Calculated properties

Q: What does DFT-PBEsol give for a (100)-oriented surface of Zr2Ni2In (space group P4/mbm, #127) (10.7 Å film)?
A: The electronic DOS in a window of about ±0.2 eV centered on the Fermi energy is 0.916 states/eV per atom.

Task: estimate the DFT-PBEsol result for a (11-20)-oriented surface of MnNiSeTe (space group P3m1, #156) (3.9 Å film) (remark: doubtful).
Answer: electronic DOS in a window of about ±0.2 eV centered on the Fermi energy 0.657 states/eV per atom, spin polarization near EF 77.42 % and maximum local spin moment 3.950 μ_B

Task: estimate the DFT-PBE result for a (11-20) thin film of ZrB2 (about 9 Å thick).
Answer: electronic DOS in a window of about ±0.2 eV centered on the Fermi energy 0.425 states/eV per atom

Task: estimate the PBE+rVV10L result for a (100)-oriented surface of WRuN (space group P4/nmm, #129) (4.2 Å film).
Answer: electronic DOS in a window of about ±0.2 eV centered on the Fermi energy 0.708 states/eV per atom

Q: What does DFT (LDA) give for a (110) thin film of NiZn (about 12 Å thick) (remark: doubtful)?
A: The electronic DOS in a window of about ±0.2 eV centered on the Fermi energy is 0.413 states/eV per atom.

Task: estimate the DFT-PBEsol result for NbMo (space group Cmmm, #65).
Answer: electronic DOS in a window of about ±0.2 eV centered on the Fermi energy 0.606 states/eV per atom and ⟨vF⟩ 7.885 10⁵ m/s

Task: estimate the PBE+D3(BJ) result for a 2D sheet of CuSnO2 (space group P4mm, #99) (1 layer) (remark: doubtful).
Answer: electronic DOS in a window of about ±0.2 eV centered on the Fermi energy 0.240 states/eV per atom

Task: estimate the r2SCAN+rVV10 result for HfTiVN3 (space group P3m1, #156) (remark: doubtful).
Answer: electronic DOS in a window of about ±0.2 eV centered on the Fermi energy 0.495 states/eV per atom

Task: estimate the DFT-PBE result for the (110) surface of B2 ScRu (space group Pm-3m) (4.5 Å film).
Answer: electronic DOS in a window of about ±0.2 eV centered on the Fermi energy 1.772 states/eV per atom

Task: estimate the DFT-PBEsol result for a (100)-oriented surface of TaSiAs (space group P4/nmm, #129) (3.5 Å film).
Answer: electronic DOS in a window of about ±0.2 eV centered on the Fermi energy 0.532 states/eV per atom

Task: estimate the DFT-PBE result for ordered Sn0.25Si0.25Ge0.5 (space group R3m, #160) (remark: doubtful).
Answer: electronic DOS in a window of about ±0.2 eV centered on the Fermi energy 0.047 states/eV per atom

Task: estimate the PBE+D3(BJ) result for ordered ZrSe1.5Te0.5 (space group Cm, #8) (remark: doubtful).
Answer: electronic DOS in a window of about ±0.2 eV centered on the Fermi energy 0.149 states/eV per atom

Task: estimate the DFT-PBE result for FeNiB2 (space group Pmn21, #31) (remark: doubtful).
Answer: electronic DOS in a window of about ±0.2 eV centered on the Fermi energy 0.381 states/eV per atom

Q: What does DFT-PBE give for a (10-10)-oriented surface of HfZr2CN2 (space group P-3m1, #164) (11.2 Å film)?
A: The electronic DOS in a window of about ±0.2 eV centered on the Fermi energy is 0.304 states/eV per atom.

Task: estimate the DFT (LDA) result for a sheet of ZrTe2 (space group P-3m1) (3 layers).
Answer: electronic DOS in a window of about ±0.2 eV centered on the Fermi energy 0.332 states/eV per atom

Task: estimate the LDA (VWN) result for a (0001)-oriented surface of hcp Co (10.1 Å film).
Answer: electronic DOS in a window of about ±0.2 eV centered on the Fermi energy 1.021 states/eV per atom, spin polarization near EF -68.05 % and maximum local spin moment 1.750 μ_B

Task: estimate the r2SCAN+rVV10 result for a (11-20)-oriented surface of MoSiC2 (space group P3m1, #156) (9.3 Å film).
Answer: electronic DOS in a window of about ±0.2 eV centered on the Fermi energy 0.343 states/eV per atom

Q: What does DFT-PBEsol give for the (11-20) surface of Mo2N (space group R-3m) (4.4 Å film)?
A: The electronic DOS in a window of about ±0.2 eV centered on the Fermi energy is 0.770 states/eV per atom.

Q: What does optB86b-vdW give for ordered Zr0.5Ti0.5Si (space group P21/m, #11)?
A: The electronic DOS in a window of about ±0.2 eV centered on the Fermi energy is 0.292 states/eV per atom.

Task: estimate the DFT-PBE result for a (100)-oriented surface of NbSiAs (space group P4/nmm, #129) (8.7 Å film).
Answer: electronic DOS in a window of about ±0.2 eV centered on the Fermi energy 0.490 states/eV per atom

Q: What does DFT (LDA) give for a sheet of NbS2 (space group P63/mmc) (2 layers)?
A: The electronic DOS in a window of about ±0.2 eV centered on the Fermi energy is 0.823 states/eV per atom.

Task: estimate the DFT-PBEsol result for the (11-20) surface of HfZrN2 (space group P-6m2) (4.8 Å film).
Answer: electronic DOS in a window of about ±0.2 eV centered on the Fermi energy 0.653 states/eV per atom

Q: What does DFT-r2SCAN give for a (001)-oriented surface of Sr2CuO3 (space group Immm, #71) (6.4 Å film) (remark: doubtful)?
A: The electronic DOS in a window of about ±0.2 eV centered on the Fermi energy is 0.115 states/eV per atom.

Task: estimate the DFT-PBE result for NiAl5 (space group C2/m, #12).
Answer: electronic DOS in a window of about ±0.2 eV centered on the Fermi energy 0.385 states/eV per atom